Formula  Space group  Theory  Remark  Energy of mixing from GaAlO3 and GaScO3 in the Cm structure [meV/atom]
Ga₂ScAlO₆  P1, #1  WC  doubtful: it includes the strain energy of another functional's geometry  2.374